Calculated properties

When Ge (diamond, Fd-3m) is measured, the defect level below the conduction band is 0.012 eV (for P, donor).
Task: estimate the HSE06 hybrid DFT result for a substitutional P atom in hexagonal-diamond germanium in P6_3/mmc (remark: further charges may be stable).
Answer: donor level (+/0) above Ev 0.39 eV and donor level (+/0) below Ec 0.00 eV